First-principles data

* bare α-Al2O3 (0001) substrate, surface O atom (bonded to 3 Al, and to C of the adsorbate; level with the adsorbate-free surface's top heavy atom) beside intact adsorbed C2H2, coverage 0.73 per nm²: PBEsol ΔSCF on r²SCAN+rVV10 geometries core-level O 1s binding energy (from the vacuum level of the adsorbate-free surface, calibrated to one measured line) 537.19 eV, core-level O 1s binding-energy shift (relative to the substrate's own line) 1.72 eV
* pristine (001) facet of m-HfO2, surface O atom (bonded to 2 Hf, and to Si of the adsorbate; 0.2 Å below the adsorbate-free surface's top heavy atom; one of 2 alike) beside intact adsorbed SiCl4, coverage 0.95 per nm²: r²SCAN ΔSCF on r²SCAN+rVV10 geometries (remark: its lab check passed, but had no case like this; the surface is metastable, as it has a lower form; at best metastable, as a reacted form is lower) core-level O 1s binding energy (from the vacuum level of the adsorbate-free surface, calibrated to one measured line) 535.78 eV, core-level O 1s binding-energy shift (relative to the substrate's own line) -0.27 eV, initial-state part of the O 1s shift (relative to the substrate's own line) -0.41 eV, final-state (screening) part of the O 1s shift (relative to the substrate's own line) 0.14 eV
* bare wurtzite ZnO(10-10), surface O atom (bonded to 3 Zn, and to Ti of the adsorbate; 1.1 Å below the adsorbate-free surface's top heavy atom; one of 3 alike) beside the adsorbed product of the step TiCl3* → TiCl2* + Cl* (earlier: TiCl4 dissociates at its bond to Cl), coverage 0.75 per nm²: HSE06 ΔSCF on r²SCAN+rVV10 geometries (remark: its lab check passed, but had no case like this; the product may have lower forms) core-level O 1s binding energy (from the vacuum level of the adsorbate-free surface, calibrated to one measured line) 535.64 eV, core-level O 1s binding-energy shift (relative to the substrate's own line) 0.27 eV
* α-cristobalite SiO2 (101) with a trimethylsiloxy grafting density of 2.4 nm⁻² and a surface OH density of 2.4 nm⁻², O atom (in a molecule with no bond to the surface; bonded to C and Si; one of 4 alike) of intact adsorbed Si(OEt)4, coverage 0.61 per nm²: r²SCAN ΔSCF on r²SCAN+rVV10 geometries (remark: its lab check passed, but had no case like this; one of several forms of this termination) core-level O 1s binding energy (from the vacuum level of the adsorbate-free surface, calibrated to one measured line) 537.24 eV, core-level O 1s binding-energy shift (relative to the substrate's own line) -0.03 eV, initial-state part of the O 1s shift (relative to the substrate's own line) -0.06 eV, final-state (screening) part of the O 1s shift (relative to the substrate's own line) 0.03 eV
* pristine (-111) facet of m-ZrO2, surface O atom (bonded to 2 Zr, and to Ti of the adsorbate; level with the adsorbate-free surface's top heavy atom; one of 2 alike) beside reacted TiI4 (split into I3Ti (on O and Zr) and I (on Zr)), coverage 0.75 per nm²: r²SCAN ΔSCF on r²SCAN+rVV10 geometries (remark: its lab check passed, but had no case like this; other products may be lower) core-level O 1s binding energy (from the vacuum level of the adsorbate-free surface, calibrated to one measured line) 535.45 eV, core-level O 1s binding-energy shift (relative to the substrate's own line) 0.30 eV, initial-state part of the O 1s shift (relative to the substrate's own line) 0.55 eV, final-state (screening) part of the O 1s shift (relative to the substrate's own line) -0.25 eV
* pristine rutile TiO2(110), surface O atom (bonded to H and 2 Ti; donating an H bond to N; level with the adsorbate-free surface's top heavy atom) beside the adsorbed product of the step N2H4 → NHNH2* + H* (N2H4 dissociates at a bond to H), coverage 0.87 per nm²: HSE06 ΔSCF on r²SCAN+rVV10 geometries (remark: the product may have lower forms) core-level O 1s binding energy (from the vacuum level of the adsorbate-free surface, calibrated to one measured line) 537.19 eV, core-level O 1s binding-energy shift (relative to the substrate's own line) 1.04 eV